Task: estimate the HSE06 (relaxed in HSE06) result for interstitial O in amorphous InGaZnO4 of low density (5.24 g/cm³) (at a site where it rests at charge 0 as a peroxide ion, with O bonded to Ga at 1.87 Å, Zn at 2.11 Å, and O bonded to Ga at 1.91 Å, In at 2.54 Å) (remark: a learned potential made the glass; not checked against measurements, and a related check on crystals missed; one site in one model; a lower form of another sort isn't counted).
Answer: effective correlation energy U -1.01 eV

Q: What does r2SCAN+rVV10 give for the reaction Mo(cht)(CO)3 → C10H7MoO3* + H* (by C-H scission; Mo(cht)(CO)3 = tricarbonyl(cycloheptatriene)molybdenum) at a full inhibitor layer of bis(dimethylamino)dimethylsilane (bound by SiMe2(NMe2)2 → SiC4H12N* + C2H6N*; 1.3 per nm²) on clean W(110) (1.48 nm² cell) (remark: not checked against measurements; the inhibitors move aside, over an unknown barrier)?
A: The E(adsorbed products) − E(separated reactants) is -0.83 eV.

Task: estimate the r2SCAN+rVV10 result for a C atom (bonded to H and 2 C; C-C 1.38 to 1.39 Å; one of 2 alike) of gaseous benzaldehyde (isolated molecule).
Answer: C-H bond distance 1.08 angstrom

Task: estimate the HSE06 (partly with r2SCAN force constants) + T-matrix and Boltzmann transport result for the Mg(Hf) defect in monoclinic HfO2 [P2_1/c, monoclinic] (charge -2, no free-carrier scattering, 1e20 defects/cm³, averaged over directions) (remark: the same calculation in r2SCAN missed its lab check on dopants that give free carriers; the defect's scattering is probably a little low; the host's anharmonic force constants fit less well than usual).
Answer: 200 K lattice thermal conductivity 16.2 W/(m·K), 400 K lattice thermal conductivity 8.40 W/(m·K) and 600 K lattice thermal conductivity 5.86 W/(m·K)

Task: estimate the r2SCAN+rVV10 result for TiO2 in the rutile structure with Al on 2 of the Ti sites and 1 O site left vacant in 8 formula units (lowest arrangement found, (101) film clamped to the lattice of IrO2, space group P1) (remark: not checked against measurements).
Answer: avg. bond distance for Al 1.874 angstrom, length of the shortest bond to any aluminum atom 1.781 angstrom, effective CN of Al atoms 5.4, max. Al displacement from ideal site 0.28 angstrom, avg. bond distance for Ti 1.928 angstrom and length of the shortest bond to any titanium atom 1.752 angstrom

Task: estimate the HSE06 hybrid DFT result for isolated palladium adatom on an unsupported 2H-MoSe2 monolayer (remark: not checked against measurements).
Answer: binding energy of the free neutral atom to the sheet (positive if bound) 1.53 eV

Q: What does DFT (PBEsol) give for a supported Co_6 cluster on bare θ-TaN(0001), Ta-terminated (unreacted with the surface) (remark: the same calculation in r2SCAN+rVV10 missed its lab check)?
A: The energy of the heaped or upright form less the flat-lying form is 1.98 eV.

Task: estimate the PBEsol ΔSCF on HSE06 geometries result for an O atom (bonded to 1 Al at 1.70 Å and 1 Hf at 1.90 Å with an angle of 148°; 5.2 Å from the defect's centre; 0.6 Å into the amorphous Al2O3 from the interface) at interstitial H (charge -1; 0.1 Å into the amorphous HfO2 from the interface) in a stack of amorphous HfO2/amorphous Al2O3 heterostructure (remark: atoms' shifts narrowly missed their lab check; one small model of the interface; includes a wider rearrangement of the stack).
Answer: O 1s BE shift vs. the same atom without the defect -0.81 eV, initial-state part of the defect-induced O 1s BE shift (same atom, with vs. without the defect) -0.77 eV and final-state contribution to the O 1s core-level shift relative to the same atom without the defect -0.04 eV